Simulation summary

crystal, symmetry, case, theory, remark, result, observed
Be2PN3, Cmc21, uniaxial [001] strain of -0.75%, r²SCAN+D3(BJ)-ATM, -, volume 7.7 Å^3/atom, -
LaNi3Cu2, P6/mmm, -, HSE06, -, computed energy band gap 0.00 eV, "band gap 0 eV (Haucke compound, a metal, no gap)"
TiRuAl2, I-4m2, -, GGA-PBEsol, -, volume 14.2 Å^3/atom, -
CaAg2La, Fm-3m, -, BLYP, -, E_f -0.44 eV atom⁻¹, -
Au5AgZn, P4/mmm, -, r²SCAN, -, density of states within about 0.2 eV of the Fermi energy 0.259 states/eV per atom, -
W2Rh2CuAl3, P4mm, at the lattice parameters of W2Ag2CuAl3, HSE12s+SOC, -, density of states within about 0.2 eV of the Fermi energy 0.408 states/eV per atom, -
VIr2Zn, P4/mmm, -, r²SCAN, -, volume 13.7 Å^3/atom, -
LiS8, C2/m, -, HSE06+D3(BJ), -, volume 19.5 Å^3/atom, -
Sn5Pb3O12, P1, -, MACE-MPA-0 (machine-learned potential), -, E_f -1.38 eV atom⁻¹, -
Au3Sn4, C2/m, -, SevenNet-l3i5 (machine-learned potential), -, volume 24.8 Å^3/atom, -
Pt2AgGa2, P-3m1, -, LDA (VWN), -, density of states within about 0.2 eV of the Fermi energy 0.342 states/eV per atom, -
PtAg, P-3m1, at the lattice parameters of AuAg, GGA-PBEsol, -, ρλ perpendicular to the c-axis 7.124 10⁻¹⁶ Ω m²; ρ0 × λ (∥ c) 16.97 10⁻¹⁶ Ω m², -
Rb2PtSe2, Immm, +1.2% equibiaxial strain in (100), PET-OMat-S (machine-learned potential), -, min. optical phonon freq. at Γ (imag. as negative) 43.29 1/cm, -
TaRuNiAl, F-43m, -, PET-OMat-S (machine-learned potential), without LO-TO splitting, highest-frequency Γ mode without LO–TO splitting 286 1/cm, -
YTaAl4, F-43m, at the lattice parameters of ScTaAl4, HISS, -, density of states within about 0.2 eV of the Fermi energy 0.136 states/eV per atom, -
alpha-krypton difluoride, -, -, r²SCAN+rVV10, -, volume 17.3 Å^3/atom, -
γ′-TiNi3, -, -, r²SCAN+rVV10, -, density of states within about 0.4 eV of the Fermi energy 0.661 states/eV per atom, -
Mg7S2Se3Te2, R3m, "(0001) in-plane biaxial strain of +2%, no out-of-plane cell relaxation", r²SCAN, -, min. optical phonon freq. at Γ (imag. as negative) 26.68 1/cm, -
Sr2LuWO6, C2/m, +2.25% shear strain between [100] and [010], optB88-vdW, -, density of states within about 0.2 eV of the Fermi energy 0.364 states/eV per atom; strain energy per atom 0.906 meV atom⁻¹; shearing stress 0.913 GPa, -
TiNbMoCu, F-43m, +0.5% equibiaxial strain in (001), GGA-PBEsol, -, volume 15.2 Å^3/atom, -
MgVRu2, P4/mmm, -, GGA-PBEsol, -, elastic modulus C13 119.5 GPa; elastic modulus C33 221.6 GPa; elastic modulus C44 78.21 GPa; isotropically averaged Drude plasma energy 5.059 eV; Drude ħω_p (ab-plane component) 5.663 eV; intraband plasma frequency ωp (E ∥ c) 3.558 eV, -
Mo4GaGe, P4/mmm, -, MACE-MPA-0 (machine-learned potential), -, G_Hill 78.33 GPa; Hill-averaged Young's modulus 210.2 GPa; elastic modulus C11 295.1 GPa; elastic modulus C12 180.0 GPa; elastic modulus C13 185.1 GPa; elastic modulus C33 307.8 GPa, -
NbRe3, P42/mmc, -, vdW-DF3-opt2, -, volume 15.5 Å^3/atom, -
SrSc2ZrO6, P-3m1, -, LDA, -, me* 1.05 m_0, -